[SOGGA] CoNi3Cu2Al6 (Amm2), Si_Al (next to 6 Al, 2 Cu and 6 Ni), 1 in 12: ΔE_sub = 0.15 eV
[PBEsol] YInV2O8 (I-4m2), Sn_V (site 2 of 2), 1 in 6 (remark: doubtful: the moment doesn't fit the electron count, so bands are partly filled on this k-mesh): total spin magnetic moment of the cell = 0.788 μ_B, maximum local spin moment = 0.098 μ_B
[PBEsol] Sn3As2S6 (P-3): calculated smallest direct gap = 0.804 eV
[r2SCAN+SOC] Ga7P6Sb (R3m), Sb_Ga^{0} (site 4 of 7), 42-atom cell, from the pure elements (remark: doubtful: it includes the strain energy of another functional's geometry): formation energy E_f = 3.19 eV
[r2SCAN+D4] SrCa4Ag2 (P2_1/m): mean density of states in a window of roughly ±0.4 eV centred on E_F = 0.810 states/eV per atom
[rVV10] HfTiVSe6 (Cm): E_f = -0.97 eV per atom
[PET-OMat-S (machine-learned potential)] Nb2W2S5Te3 (P3m1), S_Te^{0} (site 2 of 3), 36-atom cell, from the pure elements (remark: doubtful: it includes the strain energy of another functional's geometry): formation energy E_f = -1.18 eV
[PET-OMat-S (machine-learned potential)] CsRbSn2O3 (R-3m), Va_Sn^{0}, 28-atom cell, from the pure elements: formation energy E_f = 3.46 eV
[HSE06] CoNi4Cu (P4/mmm), (101)-oriented surface, 9.6 Å film (remark: doubtful: the cells may be in different spin or electronic states, so their differences needn't come from the stated change): net magnetization = 0.89 μB per atom
[MACE-MPA-0 (machine-learned potential)] MgCd3Se3Te (P3m1), (11-20) surface, 8.7 Å film: specific surface energy = 0.22 J/m²
[r²SCAN] IrCo2Ga (F-43m), (110)-oriented surface, 8.2 Å film: specific surface energy = 1.77 J/m²
[PBEsol] Zn5S3Te2 (R3m), P_S (site 3 of 3), 1 in 12: ΔE_sub = 1.38 eV
[BEEF-vdW] σ-nickel pyrophosphate (P2_1/c), Va_O^{0} (site 1 of 4), 44-atom cell, from the pure elements (remark: not the ground state; doubtful: it includes the strain energy of another functional's geometry): formation energy E_f = 3.43 eV
[HSE06] Zr4GaGeC2 (P-6m2), Va_Ge^{0}, 32-atom cell: mean density of states in a window of roughly ±0.4 eV centred on E_F = 0.323 states/eV per atom
[r²SCAN] BaGa2B2O7 (Cmcm), Va_Ga^{0}, 24-atom cell: average nearest-neighbor outward relaxation at the defect site = 0.114 Å, maximum atomic displacement in the host lattice = 0.158 Å
[HSE06] SrPdSi3 (I4mm), Ge substituting for Si (5-fold site), 1 in 27: ΔE_sub = -0.01 eV
[rev-vdW-DF2] Pd4Ge (Cmmm), (100)-oriented surface, 4.0 Å film (remark: doubtful): mean density of states in a window of roughly ±0.2 eV centred on E_F = 0.736 states/eV per atom
[r²SCAN] Hf2CN (I4_1/amd), S_N, 1 in 8: unit cell dimension a = 4.619 Å, c-axis lattice parameter = 9.302 Å, average nearest-neighbor distance at the 6-coordinate dopant site = 2.461 Å, relative change in volume per atom = 2.940 %
[PBEsol] Ca2NbPt3Ge4 (C222), In substituting for Ge (site 3 of 3), 1 in 12: ΔE_sub = 1.37 eV
[EAM (force field)] Mg3Pd4Al2 (P-3m1), (0001) surface, 8.4 Å film: specific surface energy = 0.70 J/m²
[r²SCAN] Sc8Te (P-62m): volume = 24.5 Å3/atom
[r2SCAN+SOC] NiAl2 (I4/mmm), Zn substituting for Al (10-fold site), 1 in 20: ΔE_sub = 0.92 eV
[HSE06] ScZrRh2 (Fm-3m), (110) surface, 9.1 Å film: calculated energy gap = 0.00 eV
[r2SCAN-L] TaSi4C5 (P3m1), Sb_Ta, 1 in 4: mean density of states in a window of roughly ±0.4 eV centred on E_F = 0.195 states/eV per atom